Computed values

Compound  Space group  Theory  Result  expt.
hexagonal NaPt  No. 187  r2SCAN  density 10.97 g/cc; ΔE vs. competing phases 99 meV/atom; atomization energy per atom 3.61 eV/atom; Fermi-level density of states 0.33 per eV per atom  -
monoclinic Ac₂O₂(C₄O₄)  No. 12  r2SCAN+rVV10  density 5.80 g/cc; ΔE vs. competing phases 300 meV/atom; atomization energy per atom 6.60 eV/atom  -
Ni2Po2I  R-3m  r2SCAN  density 9.02 g/cc; ΔE vs. competing phases 86 meV/atom; atomization energy per atom 3.05 eV/atom; Fermi-level density of states 0.42 per eV per atom  -
ternary skutterudite Rh₂Ge₃S₃  No. 148  r2SCAN  density 6.00 g/cc; ΔE vs. competing phases -84 meV/atom; atomization energy per atom 4.54 eV/atom  RhGe1.5S1.5 (alloy, skutterudite-type, ordered anions, R-3): density 6.09 g/cm³ (298 K, X-ray density)
Hf2N2Se  Immm  r2SCAN  density 8.82 g/cc; ΔE vs. competing phases 34 meV/atom; atomization energy per atom 6.83 eV/atom  -
rhombohedral LiSn(CN₂)N  No. 160  r2SCAN  density 4.29 g/cc; ΔE vs. competing phases 137 meV/atom; atomization energy per atom 4.66 eV/atom  -
tetragonal calcium chloride  No. 137  r2SCAN+rVV10  density 2.49 g/cc; ΔE vs. competing phases 41 meV/atom; atomization energy per atom 4.38 eV/atom  CaCl2 (Pnnm): density 2.15 g/cm³ (given as specific gravity), cohesive energy 4.23 eV per atom
tetragonal Sr₂As  No. 139  r2SCAN  density 4.21 g/cc; ΔE vs. competing phases 88 meV/atom; atomization energy per atom 3.20 eV/atom; Fermi-level density of states 0.24 per eV per atom  -
orthorhombic boron thiophosphate  No. 23  r2SCAN+rVV10  density 2.17 g/cc; atomization energy per atom 4.05 eV/atom  density 2.12 g/cm³ (α, orthorhombic, calculated from measured lattice parameters, X-ray)
TaHS2  P63/mmc  rev-vdW-DF2  density 6.75 g/cc; ΔE vs. competing phases -89 meV/atom  -
tetragonal BaSr₂  No. 139  r2SCAN  density 2.93 g/cc; atomization energy per atom 1.86 eV/atom  -
orthorhombic Sr₃Ca₂SnS₆  No. 63  r2SCAN  density 3.52 g/cc; ΔE vs. competing phases 47 meV/atom; atomization energy per atom 4.63 eV/atom  -